formula & symmetry & measured & theory & theoretical electronic band gap [eV] \\
\hline
Zr₂Rh & Cmcm & Zr2Rh (I4/mcm): band gap 0 eV (a metal, no gap) & r2SCAN & 0.00 \\